{"compound": "Ag₂CdSnSe₂Te₂", "space_group": "Fmm2", "method": "DFT-HSE06", "calculated min. direct gap [eV]": 0.379}
{"compound": "LuGeS", "space_group": "P4/nmm", "method": "DFT-PBEsol", "volume [A^3/atom]": 19.1}
{"compound": "BaSrTe₂", "space_group": "R3m", "method": "MGGAC", "average electron effective mass [mₑ]": 0.55}
{"compound": "In₃AlN₄", "space_group": "R3̄m", "method": "DFT-PBEsol", "remark": "without LO-TO splitting", "maximum zone-center phonon frequency (no LO-TO splitting) [1/cm]": 607}
{"compound": "Rb3NbSeTe3", "space_group": "R3m", "system": "+1.2% biaxial strain in the (0001) plane", "method": "DFT-HSE06", "calculated min. direct gap [eV]": 1.940}
{"compound": "In₂SeS", "space_group": "R3m", "system": "on the lattice of Y2SeS", "method": "DFT-HSE06", "calculated band gap [eV]": 0.00}
{"compound": "Ta₅Nb₃Pt₂", "space_group": "Amm2", "method": "r²SCAN+D3(BJ)+SOC", "density of states within about 0.4 eV of the Fermi energy [states/eV per atom]": 0.977, "formation energy referenced to the Fmmm phases of Nb₄Pt and Ta₄Pt [meV per atom]": 3.836}
{"compound": "Li2Tl2STe3", "space_group": "C2", "system": "-1% biaxial strain in the (001) plane", "method": "DFT-PBEsol", "volume [A^3/atom]": 30.2}
{"compound": "rubidium hexafluoroiridate(V)", "space_group": "R3̄m", "method": "SevenNet-0 (machine-learned potential)", "Hill-averaged shear modulus GH [GPa]": 3.30, "modulus of elasticity (Hill average) [GPa]": 9.22, "elastic tensor component C11 [GPa]": 21.96, "elastic tensor component C12 [GPa]": 12.34, "elastic tensor component C13 [GPa]": 8.44, "elastic tensor component C33 [GPa]": 29.28}
{"compound": "InGeS₃", "space_group": "P3̄1m", "method": "DFT (LDA)", "volume [A^3/atom]": 21.3}
{"compound": "RbLi₅H₄At₂", "space_group": "C222", "method": "PET-MAD-S 1.6 (machine-learned potential)", "minimum optical phonon frequency ω_min at the Γ point (imaginary modes negative) [1/cm]": -258.1}
{"compound": "In₅P₂As₃", "space_group": "Cm", "method": "r²SCAN+D3(BJ)-ATM", "harmonic average of the effective mass of holes over crystal directions [mₑ]": 0.094}